Computed values

At the HSE06 level, a carbon-for-oxygen substitution neighboring an yttrium-for-hafnium substitution (CO–YHf) in monoclinic hafnium oxide [#14] (minimum-energy configuration at every charge state) (remark: not checked against measurements) shows a defect relaxation volume in charge state +2 at E_F = E_VBM of 4.5 Å3 and a relaxation volume of the defect with charge +2, electron chemical potential at the CBM of 4.7 Å3.
According to r2SCAN on r2SCAN+rVV10 geometries, a Sb atom (in C8H24GeO2SbSi2; bonded to Ge and 2 Si) of the adsorbed product of the step O-Ge(OMe)3* + Sb(SiMe3)3 → O-Ge(OMe)2(Sb(SiMe3)2)* + SiMe3(OMe) (earlier: Ge(OMe)4 binds at O-H and loses OMe as MeOH) on α-cristobalite SiO2(101) surface with 4.9 single silanol groups per nm² (θ = 0.61 nm⁻²) (remark: the product may have lower forms; less sure, as electrons probably drifted into a level that the hole pulls down) has a net Bader charge of the core-ionized antimony atom, core-hole charge included of -0.45 e and a screening electrons gained by the adsorbate with the core hole (Bader count, which overstates charge transfer) of 0.11.